bare Pt(111) surface, ordered monolayer of the sulfonic acid C8H18O3S (R-SO3H → RSO3* + ½ H2, R = octyl), packing density 5 molecules/nm², 1 per supercell by rev-vdW-DF2 (remark: not checked against measurements; includes a rearrangement of the surface) → reaction energy per molecule relative to the uncoated surface and gas-phase molecules (negative = favorable) -0.98 eV, area-normalised energy of reaction between the uncoated substrate and the vapour (negative when exothermic) -4.9 eV/nm²